Calculations on Si on the As site (SiAs) in Ag3AsSe4 (space group P-43m, #215) (1-in-4 replacement) with r2SCAN+SOC yield a DOS near EF (about ±0.4 eV) of 0.414 states/eV per atom.
With hybrid DFT (HSE06), we obtain for NbTa4Hf3C8 (space group Cm, #8) a DOS near EF (about ±0.4 eV) of 0.234 states/eV per atom.